First-principles data

Pb4SSe3 (space group R3m) was studied in PBEsol, where its effective mass of electrons equals 0.36 m₀.
Pt2CuB (space group P-3m1, No. 164) (using the Pt2AgB cell parameters) was studied in vdW-DF-cx, where its density of states within about 0.2 eV of the Fermi energy equals 0.272 states/eV per atom and its mean Fermi velocity ⟨v$_F$⟩ equals 6.397 10⁵ m/s.
NiAuIn$_4$ (space group P4/mmm) was studied in PET-OMat-S (machine-learned potential), where its volume equals 22 Å³ per atom.
Within MACE-MPA-0 (machine-learned potential), Hf$_3$Au$_6$Zn$_2$Ga (space group Immm) is found to have an E$_f$ of -0.4 eV atom⁻¹.
Within PBEsol, Ti$_2$W$_2$CN$_3$ (space group Pmm2) is found to have a volume of 10 Å³ per atom.
tetragonal GeO$_2$ (strained +3% in shear between [001] and [110]) was studied in r2SCAN+D3(BJ), where its strain energy per atom equals 4.194 meV per atom and its stress in shear equals 4.849 GPa.
VMoN$_2$ (space group P312) was studied in TPSS, where its volume equals 9 Å³ per atom.
Within LDA, HfRuIrSi2 (space group I-4m2) (remark: without LO-TO splitting) is found to have a highest phonon wavenumber at q = 0 (without LO–TO splitting) of 580 cm⁻¹.